DFT results

| formula | case | method | remark | transition-state destabilisation relative to the clean surface, both energies referenced to the gas (positive = less stable) [eV] |
|---|---|---|---|---|
| the reaction H2* → 2 H* on Rh(211) precovered with 15.0 H per nm² | 1.07 nm² cell | rev-vdW-DF2 | this method missed its lab check on clean surfaces' barriers; getting through the layer probably has a higher barrier; it binds differently on the clean surface; the top lies below the separated reactants or products | 0.47 |
| the reaction Ni(Me-amd)* → Ni* + Me-amd* on Al/Ni-terminated NiAl(110) precovered with 4.3 CN per nm² | 0.94 nm² cell, Me-amd: N,N'-dimethylacetamidinate | optB88-vdW//rev-vdW-DF2 | the same calculation in rev-vdW-DF2 missed its lab check on clean surfaces' barriers; the saddle has no imaginary mode on a rigid slab; the layer rearranges into a higher form than its reference, and a lower one may exist; the search may have missed a lower arrangement of the layer | -0.96 |
| reaction HF* → F* + H* on Al-terminated θ-CuAl2(001) precovered with 10.9 F per nm² | in-plane cell area 1.46 nm² | RPBE//rev-vdW-DF2 | the layer has a lower arrangement that the search missed; the barrier may be too high, as the path starts above the reactants' lowest state; the surface itself rearranges; counts from the reactant's rearranged layer; the top may be too high, as its layer is in a higher form than the reactant's; the search may have missed a lower arrangement of the layer; may include a further rebuilding of the surface; the saddle is mainly another motion than the bond's breaking; the clean surface's value is doubtful | 0.33 |
| the reaction Ru(EtCp)2* → Ru(cyclo[C(CHCH3)CHCHCHCH])(EtCp)* + H* on Ru(0001) precovered with 7.5 NH per nm² | 1.59 nm² cell | r²SCAN+rVV10//rev-vdW-DF2 | the same calculation in rev-vdW-DF2 missed its lab check on clean surfaces' barriers; it binds differently on the clean surface | 1.11 |
| the reaction SiH4* → SiH3* + H* on Si-terminated CoSi2(111) precovered with 3.6 CO per nm² | 1.12 nm² cell | optB88-vdW//rev-vdW-DF2 | the same calculation in rev-vdW-DF2 missed its lab check on clean surfaces' barriers; the clean surface's value is doubtful | 0.67 |
| reaction Ir(MeCp)(chd)* → Ir(cyclo[CH2CHCHCHCHCH])(MeCp)* + H* on Ir(111) precovered with 5.6 NH per nm² | 1.61 nm² cell, chd: 1,3-cyclohexadiene | r²SCAN+rVV10//rev-vdW-DF2 | the same calculation in rev-vdW-DF2 missed its lab check on clean surfaces' barriers; the layer has a lower arrangement that the search missed; the search may have missed a lower arrangement of the layer; it binds differently on the clean surface | 0.83 |
| reaction MoCp(CO)2(NO)* → MoCp(CO)(NO)* + CO* on Mo(110) precovered with 11.4 O per nm² | in-plane cell area 1.75 nm² | rev-vdW-DF2 | this method missed its lab check on clean surfaces' barriers; the layer has a lower arrangement that the search missed; the barrier may be too high, as the path starts above the reactants' lowest state; the layer rearranges into a higher form than its reference, and a lower one may exist; the clean surface's cell may differ in width | 3.66 |
| reaction ScCl* → Sc* + Cl* on Al/Sc-terminated Al3Sc(111) precovered with 12.1 N per nm² | in-plane cell area 1.16 nm² | rev-vdW-DF2 | this method missed its lab check on clean surfaces' barriers; the layer has a lower arrangement that the search missed; the barrier may be too high, as the path starts above the reactants' lowest state; the surface itself rearranges; the layer rearranges into a higher form than its reference, and a lower one may exist; may include a further rebuilding of the surface | -2.38 |
| the reaction Ni(CH2CHCH2)(Cp)* → Ni(CH2CHCH2)* + (Cp)* on Ni/Si-terminated NiSi(111) precovered with 13.0 Si per nm² | 1.16 nm² cell | optB88-vdW//rev-vdW-DF2 | the same calculation in rev-vdW-DF2 missed its lab check on clean surfaces' barriers; the clean surface was searched harder than the layer; DFT didn't follow the whole path; it binds differently on the clean surface; the clean surface's value is doubtful | 1.58 |
| reaction AlH3(N(CH3)3)* → AlH2(N(CH3)3)* + H* on Al-terminated RuAl(100) precovered with 2.5 acac per nm² | 1.61 nm² cell, acac: acetylacetonate | RPBE//rev-vdW-DF2 | the clean surface's cell may differ in width | 1.62 |
| reaction MoO2Br2* + Si* → MoO2Br* + SiBr* on Si-terminated tetragonal MoSi2(112) precovered with 12.1 O per nm² | in-plane cell area 1.24 nm² | rev-vdW-DF2 | this method missed its lab check on clean surfaces' barriers; the layer has a lower arrangement that the search missed; the barrier may be too high, as the path starts above the reactants' lowest state; the saddle has no imaginary mode on a rigid slab; the surface itself rearranges; the layer rearranges into a higher form than its reference, and a lower one may exist; may include a further rebuilding of the surface; the clean surface was searched harder than the layer; it binds differently on the clean surface | 4.51 |